Computed values

DFT (LDA) gives SrPdSn3 [I4mm] an electronic density of states near the Fermi level (within about 0.2 eV) of 0.335 states/eV per atom.

mBEEF predicts that P8SeS5 [C2/m] (remark: doubtful: it includes the strain energy of another functional's geometry) has an E_form of 0.26 eV atom⁻¹.

WC predicts that tetragonal In2AuTi3 [P4/mmm, tetragonal] ((001)-plane biaxial strain: +3%) has an electronic density of states near the Fermi level (within about 0.2 eV) of 0.958 states/eV per atom.

hybrid DFT (HSE06) gives orthorhombic Zn2CuAu [Pmmn, orthorhombic] ((001)-plane biaxial strain: -0.8%) an electronic density of states near the Fermi level (within about 0.2 eV) of 0.205 states/eV per atom.

BEEF-vdW gives tetragonal Al4CuPt5 [P4/mmm, tetragonal] an E_form of -0.82 eV atom⁻¹.

rVV10 predicts that monoclinic C4H6 [C2/m, monoclinic] ((001)-plane biaxial strain: -2.25%) has an electron effective mass m* of 0.68 m₀.

r2SCAN+D3(BJ) predicts that TiZrPtS6 [P3m1] (at 1 GPa) has a cell volume per atom of 19.7 A^3/atom.

r2SCANh gives hexagonal BaSe (barium selenide) [P63/mmc, hexagonal] a calculated Eg (direct) of 2.899 eV. In experiments on BaSe (phase not stated), the smallest direct gap is 3.66 eV (2 K, at X).